Simulation summary

Compound, Case, Functional, Remark, s contribution to the local spin moment in the PAW sphere [electrons], Spin-up minus spin-down p occupancy of the atom's PAW sphere [electrons], on-site d spin population (PAW sphere) [electrons]
low-density a-InGaZnO4 model with ρ = 5.24 g·cm⁻³, "In atom (neighbours O at 2.14, 2.16, 2.19, 2.22, 2.23 and 2.36 Å; nearest metal Ga at 3.00 Å; 4.99 Å from the defect) at an O vacancy (charge +1; the missing O was bonded to 1 In and 2 Zn; nearest metals Zn at 2.1 Å, Zn at 2.2 Å, In at 2.2 Å, Zn at 3.5 Å and In at 5.0 Å)", LAK on r2SCAN geometries, a learned potential made the glass; this form is never the stable one in HSE06, 0.009, 0.004, 0.001